Compound, Symmetry, System, Method, Result, experiment
Sc3AlN4, R-3m, "-2.4% uniaxial strain along [0001], other dimensions held", DFT (PBEsol), average nearest-neighbor distance 2.159 Å; min. Al–1NN distance 2.097 Å; distance from Al to its farthest first-shell neighbor 2.100 Å, -
ordered WSe₀.₅Te₁.₅, "P3m1, trigonal", at 4.5 GPa, HSE06@PBE, theoretical smallest valence-to-conduction band gap at the same k-point 1.400 eV, -
ZnSnO3, R32, on the lattice of CdSnO3, PBE+D3, theoretical electronic band gap 0.44 eV, ZnSnO3 (phase not stated): band gap 3.5 eV (1e+20 carriers per cm³)
MgLiAs, "P4/nmm, tetragonal", -, PET-OMat-S (machine-learned potential), K_0 52 GPa, -
MnCs₂S₂, "Ibam, orthorhombic", [001] axis strained uniaxially by -0.75%, WC, maximum local spin moment 4.275 μB, -
AuAgTi₆, "I4/mmm, tetragonal", -, DFT (PBE), volume per atom 17.0 Å3/atom, -
ordered Sn₀.₅Si₀.₅O₂, "Cmmm, orthorhombic", -, mBJ, theoretical smallest valence-to-conduction band gap at the same k-point 3.602 eV, -
In₂Ni₃Sb₂, "C2/m, monoclinic", shear strain of +3% between the [100] and [010] directions, DFT (PBE), average DOS within approximately ±0.2 eV of the Fermi level 0.491 states/eV per atom; strain energy per atom 1.513 meV atom⁻¹; τ_shear 0.897 GPa, -